DFT results

| formula | symmetry | case | theory | remark | result | observed |
|---|---|---|---|---|---|---|
| MnCuGa | #194 | - | PBEsol | - | lowest zone-center optical phonon frequency (negative if imaginary) 66.92 cm^-1 | - |
| β-Ga2O3 | C2/m | - | r2SCAN | - | calculated bandgap 2.9 eV | band gap 4.6 eV (β) |
| CaAgSI | #166 | - | vdW-DF3-opt1 | - | harmonic mean of the directional hole effective masses 1.037 m_e | - |
| LaAuSe₂ | #12 | -3% (001) biaxial strain | r2SCAN+D3(BJ) | - | mean atomic volume 29 Å3/atom | - |
| SrMg | #51 | - | HSEsol | - | calculated bandgap 0.0 eV | - |
| ordered TiS₀.₅Se₀.₅Te | #156 | -2.4% (0001) biaxial strain | r2SCAN+rVV10 | - | mean density of states in a window of roughly ±0.2 eV centred on EF 0.418 states/eV per atom; E(ε) − E(0) 10.82 meV per atom; direction-averaged in-plane stress σip (positive for tension) -3.069 GPa | - |
| hcp Co | P63/mmc | -1% uniaxial strain along [1-100] | PBEsol | - | lowest zone-center optical phonon frequency (negative if imaginary) 162.5 cm^-1 | - |
| LuCu₂In | #225 | cell parameters taken from LuAu₂In | HSE06 | - | mean density of states in a window of roughly ±0.2 eV centred on EF 0.302 states/eV per atom; mean carrier speed at the Fermi energy 8.596 10⁵ m/s | - |
| TiGeO₄ | #119 | -1% (001) biaxial strain | r2SCAN | - | mean atomic volume 11 Å3/atom | - |
| CaMoAsO₆ | #149 | - | PBEsol | - | mean density of states in a window of roughly ±0.2 eV centred on EF 0.389 states/eV per atom; spin polarization ratio near the Fermi energy 1.98 %; maximum site-projected spin moment 0.107 Bohr magnetons | - |
| Ra₂AsI | #166 | uniaxial [112̄0] strain of -1% | PBEsol | without LO-TO splitting | highest phonon wavenumber at q = 0 (without LO–TO splitting) 129 cm^-1 | - |
| Y₆In₂GaP₃ | #12 | - | r2SCAN+SOC | - | mean atomic volume 26 Å3/atom | - |
| K₂NaInF₆ | #225 | - | PBEsol+D3 | - | mean atomic volume 15 Å3/atom | - |
| SnGeSiO₆ | #149 | - | rigid-ion Morse (force field) | - | mean atomic volume 10 Å3/atom | - |
| Si₅C | #119 | at p = 5 GPa | r2SCAN | - | mean density of states in a window of roughly ±0.2 eV centred on EF 0.039 states/eV per atom | - |
| Y₃SiC | #221 | - | r2SCAN | without LO-TO splitting | highest phonon wavenumber at q = 0 (without LO–TO splitting) 447 cm^-1 | - |